Formula & Symmetry & System & Functional & Remark & Result \\
\hline
CrB-type niobium monoboride & Cmcm & (001) biaxial strain, ε∥ = +1.6%, ε⊥ = 0 & SevenNet-0 (machine-learned potential) & without LO-TO splitting & highest optical phonon frequency at Γ 561 cm⁻¹ \\
gold & Fm-3m & - & optB88-vdW & - & density of states N(E) averaged over approximately EF ± 0.4 eV 0.286 states/eV per atom \\
Lu4NO3 & Pm-3m & - & HSE & - & theoretical band gap 0.00 eV \\
Hf3SSe4Te & P3m1 & +1% uniaxial strain along [11-20] & r²SCAN+D3(BJ) & - & V/N 25.7 Å³/atom \\
ScHfP2 & R-3m & - & TM & - & formation enthalpy -1.46 eV/atom \\
Ca2Rh3Co & R-3m & - & MGGAC & - & total magnetic moment per atom 0.35 μB/atom \\
ordered SnS0.8Te0.2 & R-3m & - & GGA-PBEsol & - & formation enthalpy -0.42 eV/atom \\
InGaSSe & R3m & - & vdW-DF-cx & - & formation enthalpy -0.57 eV/atom \\
Ru4Al3Ge & Im-3m & - & vdW-DF3-opt1 & - & theoretical band gap 0.00 eV \\
Ga2NiCuCa & I-4m2 & - & HSEsol & - & V/N 17.0 Å³/atom \\
Al5Co & P4/mmm & - & rMS-RPBEl & - & density of states N(E) averaged over approximately EF ± 0.2 eV 0.396 states/eV per atom \\
GaNbHfC & P-3m1 & - & HSE & - & V/N 15.3 Å³/atom \\